DFT results

1. ZrNi2Hg3 (P6/mmm): DFT-HSE06 (remark: doubtful: it includes the strain energy of another functional's geometry) formation energy from the elements 0.23 eV per atom
2. Ga₄N₂PAs (Pmm2): HSE06+D3(BJ) (remark: doubtful: it includes the strain energy of another functional's geometry) formation energy from the elements 0.15 eV per atom
3. Ti₂AuAg (I4/mmm): SCAN (remark: doubtful: it includes the strain energy of another functional's geometry) formation energy from the elements -0.28 eV per atom
4. Zr₂PtPdGa₂ (P6̄m2): rSCAN (remark: doubtful: it includes the strain energy of another functional's geometry) formation energy from the elements -0.89 eV per atom
5. Ni₉ZnAs₂ (P4/mmm): DFT-PBEsol formation energy from the elements -0.21 eV per atom
6. HfMn₂AsP (P4/nmm): MACE-MPA-0 (machine-learned potential) formation energy from the elements -0.56 eV per atom
7. AuRhO₂ (R3̄m): DFT-PBEsol (remark: doubtful: two programs disagree under PBEsol) formation energy from the elements -0.57 eV per atom
8. TaNiGe (Imm2): DFT-HSE06 (remark: doubtful: it includes the strain energy of another functional's geometry) formation energy from the elements -0.43 eV per atom
9. LiAg₂PCl₆ (R3): DFT-PBEsol formation energy from the elements -0.80 eV per atom
10. C8H9N3O2Se2 (P-1): r2SCAN+D3(BJ) formation energy from the elements -0.04 eV per atom
11. Ti3NbCu2 (P4/mmm): PET-MAD-S 1.6 (machine-learned potential) formation energy from the elements -0.03 eV per atom
12. Mg2Al (C2/c): revTPSS formation energy from the elements 0.04 eV per atom
13. stannite Cu₂HgSnTe₄: DFT (LDA) (remark: doubtful: it includes the strain energy of another functional's geometry) formation energy from the elements -0.11 eV per atom
14. HfSSe (P2): DFT-r2SCAN (remark: doubtful: it includes the strain energy of another functional's geometry) formation energy from the elements -1.33 eV per atom
15. Ti₆CoPt (I4/mmm): DFT-r2SCAN (remark: doubtful: it includes the strain energy of another functional's geometry) formation energy from the elements -0.32 eV per atom
16. CaCoNi₂Ga₄ (R3̄m): MACE-MPA-0 (machine-learned potential) formation energy from the elements -0.39 eV per atom
17. Zr₃Pt₄Sb₂As₂ (I4̄2m): MACE-MPA-0 (machine-learned potential) formation energy from the elements -0.77 eV per atom
18. Ni₅Te₈ (C2/m): DFT (LDA) (remark: doubtful: it includes the strain energy of another functional's geometry) formation energy from the elements -0.13 eV per atom
19. YSc₂Ge₄ (Immm): DFT-PBEsol formation energy from the elements -0.77 eV per atom
20. VCrFe (P4/nmm): MACE-MPA-0 (machine-learned potential) formation energy from the elements -0.09 eV per atom
21. MgPt₅P (P4/mmm): optB86b-vdW (remark: doubtful: it includes the strain energy of another functional's geometry) formation energy from the elements -0.57 eV per atom
22. AlB₆N₇ (R3): SCAN (remark: doubtful: it includes the strain energy of another functional's geometry) formation energy from the elements -1.34 eV per atom
23. Ag₂FeSe₂O₆ (R3̄m): DFT-r2SCAN (remark: not the ground state) formation energy from the elements -0.73 eV per atom
24. PbSnSe₃ (Amm2): MACE-MPA-0 (machine-learned potential) (remark: doubtful: it relaxed to a cell whose proportions differ from the given one's by over 8%) formation energy from the elements -0.28 eV per atom